DFT results

the surface reaction SiHI2_ad → SiI2_ad + H_ad on Si-terminated Mo3Si(110) in the presence of 14.8 coadsorbed N per nm² (1.35 nm² cell) was studied in harmonic transition-state theory on rev-vdW-DF2 (remark: this method missed its lab check on clean surfaces' barriers; the surface itself rearranges; the layer rearranges into a lower form than its reference; the layer has a lower arrangement that the search missed; counts from the reactant's rearranged layer; the top may be too high, as its layer is in a higher form than the reactant's; may include a further rebuilding of the surface; the products may have a lower form, or attract), where its log10 of the reverse rate constant in s⁻¹ at 300 °C, per site at unit coverages equals 11.8.
Within harmonic transition-state theory on r2SCAN+rVV10//rev-vdW-DF2, the reaction MoCp2Cl2* + O* → Mo(cyclo[CCHCHCHCH])CpCl2* + OH* on Mo(110) (remark: the same calculation in rev-vdW-DF2 missed its lab check on barriers; an adsorbate's ring lies on the surface, and has nearly left its metal; the path may rise further; the barrier may be far too high, as the path may not begin at the reactant's lowest pose; only an estimate, as no saddle converged; further bonds break past the saddle) is found to have a log10 of the reverse rate constant in s⁻¹ at 300 °C, per site at unit coverages of -18.7.
Si2H6* + Cl* → SiH3SiH2* + HCl* over the Co/Si-terminated (100) face of CoSi at an initial Cl coverage of 8.5 nm⁻² (1.17 nm² cell) was studied in harmonic transition-state theory on optB88-vdW//rev-vdW-DF2 (remark: the same calculation in rev-vdW-DF2 missed its lab check on clean surfaces' barriers; the surface itself rearranges; the layer rearranges into a higher form than its reference, and a lower one may exist), where its log10 of the reverse rate constant in s⁻¹ at 300 °C, per site at unit coverages equals 2.6.
Within harmonic transition-state theory on optB88-vdW//rev-vdW-DF2, the Ru(C6H6)(chd)* → Ru(cyclo[CCHCHCHCHCH])(chd)* + H* step on the (0001) facet of Ru with a preadsorbed CO layer of 3.8 per nm² (1.59 nm² cell, chd: 1,3-cyclohexadiene) (remark: the same calculation in rev-vdW-DF2 missed its lab check on clean surfaces' barriers; an adsorbate's ring lies on the surface, and has nearly left its metal) is found to have a log10 of the reverse rate constant in s⁻¹ at 300 °C, per site at unit coverages of -13.8.
the reaction Al(CH3CH(CH2)CH3)2(hfac)* → Al(CH3CH(CH2)CH3)(hfac)* + CH3CH(CH2)CH3* on Al/Cu-terminated θ-CuAl2(101) (hfac: hexafluoroacetylacetonate) was studied in harmonic transition-state theory on optB88-vdW//rev-vdW-DF2 (remark: the same calculation in rev-vdW-DF2 missed its lab check on barriers; the barrier may be far too high, as the top wasn't joined to the reactant; no saddle, as the path falls straight to the products; further bonds break past the saddle), where its log10 of the reverse rate constant in s⁻¹ at 300 °C, per site at unit coverages equals 4.5 and its log10 of the probability of reaction per surface impingement from the gas at 300 °C equals 0.0.
the elementary step SiH3Cl* → SiH3* + Cl* on the Si termination of tetragonal WSi2(112) at 16.9 nm⁻² F precoverage (1.24 nm² cell) was studied in harmonic transition-state theory on optB88-vdW//rev-vdW-DF2 (remark: the same calculation in rev-vdW-DF2 missed its lab check on clean surfaces' barriers; the surface itself rearranges; the layer rearranges into a higher form than its reference, and a lower one may exist; the layer has a lower arrangement that the search missed; may include a further rebuilding of the surface), where its log10 of the reverse rate constant in s⁻¹ at 300 °C, per site at unit coverages equals -15.3.
Within harmonic transition-state theory on r2SCAN+rVV10//rev-vdW-DF2, the reaction Pt(Cp)* + O* → Pt(cyclo[CCHCHCHCH])* + OH* on Pt(111) (remark: the same calculation in rev-vdW-DF2 missed its lab check on barriers; an adsorbate's ring lies on the surface, and has nearly left its metal) is found to have a log10 of the reverse rate constant in s⁻¹ at 300 °C, per site at unit coverages of 4.2.
the reaction Hf(CH3O)(MeCp)2(CH3)* → Hf(cyclo[C(CH2)CHCHCHCH])(CH3O)(MeCp)(CH3)* + H* on Si-terminated HfSi(210) (axes b < c < a) was studied in harmonic transition-state theory on optB88-vdW//rev-vdW-DF2 (remark: the same calculation in rev-vdW-DF2 missed its lab check on barriers; an adsorbate's ring lies on the surface, and has nearly left its metal), where its log10 of the reverse rate constant in s⁻¹ at 300 °C, per site at unit coverages equals 4.3.
Within harmonic transition-state theory on r2SCAN+rVV10//rev-vdW-DF2, the reaction Ir(MeCp)(chd)* + O* → Ir(cyclo[CH2CHCHCHCHCH])(MeCp)* + OH* on Ir(111) (chd: 1,3-cyclohexadiene) (remark: the same calculation in rev-vdW-DF2 missed its lab check on barriers; an adsorbate's ring lies on the surface, and has nearly left its metal) is found to have a log10 of the reverse rate constant in s⁻¹ at 300 °C, per site at unit coverages of -22.4.
Within harmonic transition-state theory on RPBE//rev-vdW-DF2, the reaction TaCp(CO)2* → Ta(CO)2* + (Cp)* on N-terminated ε-TaN(10-11) (remark: a much lower path may exist) is found to have a log10 of the reverse rate constant in s⁻¹ at 300 °C, per site at unit coverages of 8.7.
Within harmonic transition-state theory on r2SCAN+rVV10//rev-vdW-DF2, the reaction cyclo[CCHCHCHCHCH]* → CHCHCHCHCHC* on Co(0001) (remark: the same calculation in rev-vdW-DF2 missed its lab check on barriers; its magnetic state may differ from rev-vdW-DF2's) is found to have a decadic logarithm of the backward rate coefficient in s⁻¹ at 300 °C of 8.7.
Within harmonic transition-state theory on optB88-vdW//rev-vdW-DF2, the ligand-dissociation step Rh(cyclo[CCHCHCHCH])* ⟶ Rh* + cyclo[CCHCHCHCH]* at the Rh(100) surface (remark: the same calculation in rev-vdW-DF2 missed its lab check on barriers; the saddle has no imaginary mode on a rigid slab) is found to have a log10 of the reverse rate constant in s⁻¹ at 300 °C, per site at unit coverages of 12.0.
the reaction TiI2* → TiI* + I* on Si/Ti-terminated Ti5Si3(0001) was studied in harmonic transition-state theory on RPBE//rev-vdW-DF2 (remark: the program warned about an electronic state), where its log10 of the reverse rate constant in s⁻¹ at 300 °C, per site at unit coverages equals 8.1.
the reaction SiH3CH3* → CH3* + SiH3* on Si-terminated MnP-type RhSi(011) (axes b < a < c) precovered with 20.2 Rh per nm² (1.58 nm² cell) was studied in harmonic transition-state theory on rev-vdW-DF2 (remark: this method missed its lab check on clean surfaces' barriers; the path may rise further; only an estimate, as no saddle converged; further bonds break past the saddle), where its log10 of the reverse rate constant in s⁻¹ at 300 °C, per site at unit coverages equals -1.1 and its log10 of the probability of reaction per surface impingement from the gas at 300 °C equals 0.0.
Within harmonic transition-state theory on r2SCAN+rVV10//rev-vdW-DF2, the reaction Ni(tmeda)Cl2* + Si* → Ni(tmeda)Cl* + SiCl* on Ni/Si-terminated NiSi(010) (axes b < a < c) (tmeda: tetramethylethylenediamine) (remark: the same calculation in rev-vdW-DF2 missed its lab check on barriers; only an estimate, as no saddle converged; further bonds break past the saddle) is found to have a log10 of the reverse rate constant in s⁻¹ at 300 °C, per site at unit coverages of 5.3.